{"formula": "model 3 of the SiO2/Si(001) interface", "case": "Si atom (bonded to 2 O at 1.65 to 1.66 Å and 2 Si at 2.32 to 2.35 Å; 0.7 Å from the defect's centre; 0.9 Å into the Si from the interface) at a regular Si-Si bond with added H (charge -1; 0.5 Å into the Si from the interface) in a stack", "xc": "r2SCAN ΔSCF on HSE06 geometries", "remark": "atoms' shifts narrowly missed their lab check; one small model of the interface; the passivant doesn't stay bonded at the defect; the named bond stays whole, and another breaks; the frozen core made Si's shifts 12% too large in test molecules", "core-level Si 2p binding-energy shift (relative to the mean line inside the Si without the defect) [eV]": 1.34}